RbGaS2 (C2/c, No. 15) / r2SCAN+rVV10 (remark: without LO-TO splitting) / top zone-centre optical mode: 395 1/cm
NbSiO4 (I4_1/amd, No. 141) / r2SCAN and HSE06 / maximum polar-mode LO frequency ωLO: 1140 1/cm
SnP3 (R-3m) / r2SCAN / bulk resistivity at room temperature: 27.0 μΩ·cm
DyAl3Cl12 (P3_112, No. 151) / r2SCAN and r2SCAN+rVV10 / maximum polar-mode LO frequency ωLO: 590 1/cm
ZnVO3 (Pnma, No. 62) / r2SCAN+U / centroid of the Zn-projected phonon DOS: 162 1/cm / centroid of the V-projected phonon DOS: 293 1/cm / centroid of the O-projected phonon DOS: 433 1/cm
CsCl-type ScPd / r2SCAN / Sc RMS displacement per axis at 0 K: 0.048 Å / Pd RMS displacement per axis at 0 K: 0.047 Å
Al2SbAs (I-42d, No. 122), at 300 K / r2SCAN+rVV10 / lattice heat conductivity: 42 W/m-K / κ_lat without phonon-isotope scattering: 42 W/m-K / lattice thermal conductivity at a grain size of 100 nm: 12 W/m-K / phonon thermal diffusivity: 29 mm²/s / isochoric volumetric heat capacity: 1.44 MJ/(m³ K) / specific-heat-weighted anharmonic phonon linewidth in percent of frequency: 0.24
defect chalcopyrite CdAl2Te4 (I-4) / r2SCAN / powder d_eff: 35.7 pm/V / maximum second-order NLO coefficient d for co-polarized fundamental and SH waves: 48.8 pm/V / Miller's rule coefficient Δ: 0.152 pm/V
pyrochlore Y2Pt2O7 / r2SCAN + spin-orbit coupling (remark: The holes are so heavy that they may hop rather than move in bands, which the calculation assumes) / ni at 900 K: 1.5e+16 cm⁻³
Te2SO7 (Pmn2_1, No. 31), conduction electrons / HSE06 + spin-orbit coupling / Seebeck coefficient S at T = 300 K and doping concentration 1e+18 cm⁻³: -589 uV/K / Seebeck coefficient S at T = 300 K and doping concentration 1e+19 cm⁻³: -392 uV/K / Seebeck coefficient S at T = 300 K and doping concentration 1e+20 cm⁻³: -210 uV/K / Seebeck coefficient S at T = 300 K and doping concentration 1e+21 cm⁻³: -85 uV/K
TiGe2O6 (C2/c, No. 15) / r2SCAN / Ti RMS displacement per axis at 298 K: 0.072 Å / Ge RMS displacement per axis at 298 K: 0.078 Å / O RMS displacement per axis at 298 K: 0.107 Å
YPtGe2 (Immm, No. 71), p-type conduction / r2SCAN + spin-orbit coupling (remark: The undoped crystal's own electrons and holes change the coefficient by 10 μV/K or more up to 10²¹ per cm³ at 300 K, up to 10²¹ at 600 K and up to 10²¹ at 900 K, and the second set's often at heavier doping and lower temperature too. Those values hang on the overlap, and on giving electrons and holes the same relaxation time. HSE06 gives these bands no gap) / (PF/τ)_max (300 K): 0.19 ×10¹⁰ W/(m K² s) / (PF/τ)_max (600 K): 1.3 ×10¹⁰ W/(m K² s) / (PF/τ)_max (900 K): 2.6 ×10¹⁰ W/(m K² s)
SrPtSb (P-6m2, No. 187) / PBEsol + spin-orbit coupling / ħω_p: 4.7 eV / rms Fermi velocity √⟨v_F²⟩: 0.67 ×10⁶ m/s / logarithmic average phonon frequency ω_log: 7.9 meV / λ-weighted rms phonon frequency √⟨ω²⟩: 10 meV / Eliashberg function moment 2∫ω α²F(ω) dω: 54 meV² / phonon energy at 50% of the integrated e-ph coupling strength λ: 7.0 meV
La6Al2SiS14 (P3), electrons / HSE06 + spin-orbit coupling / Seebeck coefficient S at T = 600 K and doping concentration 1e+18 cm⁻³: -602 uV/K / Seebeck coefficient S at T = 600 K and doping concentration 1e+19 cm⁻³: -404 uV/K / Seebeck coefficient S at T = 600 K and doping concentration 1e+20 cm⁻³: -210 uV/K / Seebeck coefficient S at T = 600 K and doping concentration 1e+21 cm⁻³: -42 uV/K
cubic perovskite SrFeO3 (Pm-3m) / r2SCAN / heat of formation: -2.28 eV/atom
BiTiRuO6 (P312, No. 149) / r2SCAN and HSE06 / low-frequency dielectric constant: 55.4
Th2N2Te (I4/mmm, No. 139) / r2SCAN + spin-orbit coupling / intrinsic Seebeck coefficient at 900 K with DOS scattering: 936 uV/K
MgMnAsO6 (P-31c, No. 163), at 300 K / r2SCAN+U / median mean free path Λ of thermal energy carriers: 24 nm / median velocity of the phonons responsible for heat conduction: 3.7 km/s / κ-weighted median phonon relaxation time: 5.8 ps
AgBi2O4 (P4/ncc, No. 130), at 600 K / r2SCAN / wavenumber below which vibrational modes carry 50% of the heat current: 32 1/cm / wavenumber below which vibrational modes carry 90% of the heat current: 147 1/cm
Zn2In2S5 (R3m, No. 160) / HSE06 + spin-orbit coupling / intrinsic σ/τ along the a axis at 600 K: 0.0012 ×10¹⁸ per Ω m s / intrinsic σ/τ along the a axis at 900 K: 0.032 ×10¹⁸ per Ω m s / undoped conductivity σ along lattice vector c divided by scattering time τ at 600 K: 0.00093 ×10¹⁸ per Ω m s / undoped conductivity σ along lattice vector c divided by scattering time τ at 900 K: 0.022 ×10¹⁸ per Ω m s
CuGe2P3 (Cc, No. 9) / r2SCAN + spin-orbit coupling (remark: The undoped crystal's own electrons and holes change the coefficient by 10 μV/K or more up to 10¹⁸ per cm³ at 300 K, up to 10¹⁹ at 600 K and up to 10²⁰ at 900 K, and the second set's often at heavier doping and lower temperature too. Those values, of which some even have their sign reversed, hang on the gap, and on giving electrons and holes the same relaxation time. r2SCAN usually makes a gap too narrow. HSE06 gives these bands a gap of 0.64 eV) / Seebeck coefficient S of the undoped material at 300 K: -10 uV/K / Seebeck coefficient S of the undoped material at 600 K: -10 uV/K / Seebeck coefficient S of the undoped material at 900 K: -16 uV/K
La2Ni5C3 (P4/mbm, No. 127), conduction electrons / r2SCAN + spin-orbit coupling (remark: The undoped crystal's own electrons and holes change the coefficient by 10 μV/K or more up to 10²¹ per cm³ at 300 K, up to 10²¹ at 600 K and up to 10²¹ at 900 K, and the second set's often at heavier doping and lower temperature too. Those values, of which some even have their sign reversed, hang on the overlap, and on giving electrons and holes the same relaxation time. r2SCAN can close a real gap) / Seebeck coefficient S at T = 300 K and doping concentration 1e+18 cm⁻³: 45 uV/K / Seebeck coefficient S at T = 300 K and doping concentration 1e+19 cm⁻³: 44 uV/K / Seebeck coefficient S at T = 300 K and doping concentration 1e+20 cm⁻³: 37 uV/K / Seebeck coefficient S at T = 300 K and doping concentration 1e+21 cm⁻³: -45 uV/K
Ni2In3 (P-3m1, No. 164) / r2SCAN / Ni RMS displacement per axis at 298 K: 0.088 Å / In RMS displacement per axis at 298 K: 0.086 Å
BaW2TeO9 (P21), holes / r2SCAN + spin-orbit coupling (remark: The holes are so heavy that they may hop rather than move in bands, which the calculation assumes) / Seebeck coefficient S at T = 300 K and doping concentration 1e+18 cm⁻³: 704 uV/K / Seebeck coefficient S at T = 300 K and doping concentration 1e+19 cm⁻³: 506 uV/K / Seebeck coefficient S at T = 300 K and doping concentration 1e+20 cm⁻³: 308 uV/K / Seebeck coefficient S at T = 300 K and doping concentration 1e+21 cm⁻³: 117 uV/K